Computed values

We ran r2SCAN + transition-state theory on H interstitial in 2:1:1 (In:Ga:Zn) amorphous In-Ga-Zn oxide (sample average) (remark: a learned potential made the glass; the activation energy is too high, to judge by measurements) and found that its log₁₀(D / cm² s⁻¹) in charge state +1 at 100 °C is -18.3, its log₁₀(D / cm² s⁻¹) in charge state +1 at 200 °C is -14.7, its log₁₀(D / cm² s⁻¹) in charge state +1 at 300 °C is -12.4 and its log₁₀(D / cm² s⁻¹) in charge state +1 at 400 °C is -10.8.